At the r2SCAN level, Ni$_4$RuPt$_3$ (C2/m, no. 12) shows a Ni 3d projected DOS at the Fermi level (states/eV per Ni atom) of 1.49, a Ru 4d projected DOS at the Fermi level (states/eV per Ru atom) of 0.84 and a Pt 5d projected DOS at the Fermi level (states/eV per Pt atom) of 0.64.